Simulation summary

At the DFT (r2SCAN) level, AsBeNa (space group P-6m2, No. 187) shows a calculated minimum direct energy gap of 1.76 eV.

According to DFT (r2SCAN), AgBiSe3Sn (space group C2/m, No. 12) has a calculated minimum direct energy gap of 0.59 eV.